Computed values

CoAl (space group Pm-3m), in shear on (110) along [001], other stresses relaxed | DFT (r2SCAN) (remark: run without spin, though a magnetic state lies lower at the highest stress) | lowest phonon frequency (over a small supercell's wavevectors without the translations, negative if imaginary, at 24.5% shear strain) 1.51 THz